* Ag₄Zn in I4/mmm: r2SCAN Ag–Zn nearest-neighbor distance 2.76 Å, nearest-neighbour spacing d(Ag–Ag) 2.89 Å
* Li₂(SH)(SeH) in Pm: r2SCAN average Bader volume per Li atom 3.9 Å3, average Bader volume per H atom 7.7 Å3, average Bader volume per Se atom 41.6 Å3, average Bader volume per S atom 37.5 Å3
* AlCrO₄ in Cmmm: r2SCAN+U αs (opaque sample) 68 %, luminous transmittance T_lum for a 10 nm thin film 75 %, width of the hyperbolic region 0.00 eV, average interband contribution to Im(ε) in the 800–2500 nm range 12
* Cs₃Ag₂CaCl₉ in P3̄m1: r2SCAN+rVV10 average QTAIM charge of Cs 0.88 e, average QTAIM charge of Ag 0.85 e, average QTAIM charge of Ca 1.57 e, average QTAIM charge of Cl -0.66 e
* ScCo₂GeC in Cmcm: r2SCAN reflectance at 450 nm 47 %, reflectance at 550 nm 47 %, reflectance at 633 nm 50 %, reflectance at 650 nm 52 %
* ordered BaAu₃Ge₀.₅Si₀.₅ in C2/m: r2SCAN C11 105 GPa, C12 54.9 GPa, C13 57.0 GPa, C22 101 GPa, C23 55.9 GPa, C33 87.5 GPa
* ZrZn₈ in I4/mmm: r2SCAN real part of the dielectric function at 633 nm -4.3, imaginary relative permittivity (2nk) at 633 nm 30
* Fe₃Pd₁₂Ga in P4/mmm: r2SCAN Fe–Pd nearest-neighbor distance 2.70 Å, nearest-neighbour spacing d(Pd–Pd) 2.72 Å, Pd–Ga nearest-neighbor distance 2.74 Å